Computed values

CCSD(T)//ωB97X-D3(BJ) gives gaseous CH2ClI (name: chloroiodomethane) a vertical ionisation energy (VIE) of 9.73 eV and an adiabatic IE of 9.73 eV. r2SCAN ΔSCF on r2SCAN+rVV10 geometries gives a Cl atom (in Cl4Mo; bonded to Mo, and to 2 Ni of the surface) of reacted MoCl5 (split into Cl4Mo (on Ni and Si) and Cl (on Si)) on bare NiSi (010) substrate (Pnma axes, b < a, c) (coverage 0.89 per nm²) (remark: its lab check passed, but had no case like this; the thin slab distorts; the surface is metastable, as it has a lower form; other products may be lower) a BE(Cl 2p3/2) relative to the Fermi edge with single-line experimental calibration of 198.43 eV. r2SCAN + T-matrix and Boltzmann transport gives substitutional La on the Si site (La_Si) in 4H-SiC (4H polytype, quasi-cubic (k) Si site, charge -1, no free-carrier scattering, 1e20 defects/cm³) (remark: this method missed its lab check on dopants that give free carriers; the defect's scattering is probably a little low) an average defect scattering rate of 2 THz phonons from the force-constant difference alone of 0.92 ns⁻¹, an average defect scattering rate of 3 THz phonons from the force-constant difference alone of 6.4 ns⁻¹, an average defect scattering rate of 4 THz phonons from the force-constant difference alone of 47 ns⁻¹, an average defect scattering rate of 6 THz phonons from the force-constant difference alone of 300 ns⁻¹, an average defect scattering rate of 8 THz phonons from the force-constant difference alone of 130 ns⁻¹ and an average defect scattering rate of 12 THz phonons from the force-constant difference alone of 67 ns⁻¹. r2SCAN+rVV10 predicts that the reaction PH3(g) + H* → PH2* + H2(g) (exchange with a surface group; the two bonds swap partners) at a surface Si atom on H-covered Si(001)-2×1, strained by −3.0% in its plane (2.22 nm² cell) has a zero-point correction to E_a from the adsorbed state of -0.09 eV, a ZPE(TS) − ZPE(separated reactants) of -0.04 eV, a ZPE(adsorbed state before reaction) − ZPE(separated reactants) of 0.05 eV and a zero-point vibrational energy (ZPVE) correction to the reaction energy between separated reactants and separated products of -0.10 eV. LDA on r2SCAN+rVV10 geometries predicts that a Pca2_1 Hf0.5Zr0.5O2 (100) slab in vacuum (6 cation layers) (polar axis c, Hf and Zr in alternate planes, with 2 HCl taken up on each face per 26 Å² cell) (remark: not checked against measurements; sensitive to the arrangement of H) has an E_vac(P+ face) − E_vac(P− face) of -0.22 eV. binary-encounter-Bethe (BEB) theory on Hartree-Fock orbitals with an ωB97M-V threshold predicts that gaseous ZnCl2(AsH3) (name: (arsine)dichlorozinc) (remark: not checked against measurements) has a maximum total ionisation cross section by electron impact of 13.7 Å² and a peak position of the electron-impact ionization cross section of 70 eV. r2SCAN with semicore states predicts that an O atom (bonded to 2 In and 2 Zn at 2.02 to 2.24 Å) in amorphous indium gallium zinc oxide with an atomic ratio of In:Ga:Zn = 4:2:3 (defect-free, quenched sample 4) (remark: such values missed their lab check; a learned potential made the glass; the sign means little, as η is near 1) has a NQCC C_Q for ¹⁷O of -2.62 MHz. LAK with a full core hole on r2SCAN geometries predicts that an O atom (neighbours Ga at 1.91 Å (which has 5 O), Zn at 2.01 Å (5 O), In at 2.08 Å (4 O); 2.61 Å from the defect) at an O vacancy (charge 0; the missing O was bonded to 2 In, 1 Ga and 1 Zn; nearest metals In at 1.8 Å, Zn at 1.9 Å, Ga at 2.2 Å, In at 2.7 Å and Zn at 3.2 Å) in InGaZnO4 in the amorphous phase (1 eV broadening, energy scale calibrated to ZnO's measured peak) (remark: not checked against measurements; a learned potential made the glass) has an O K-edge XANES peak height (absolute cross section, peak 1 of 3) of 1.03 Mb, a X-ray absorption cross-section σ at the 2nd of 3 O K-edge peaks of 0.61 Mb and a maximum cross-section of the 3rd of 3 peaks in the O K-edge absorption spectrum of 0.37 Mb.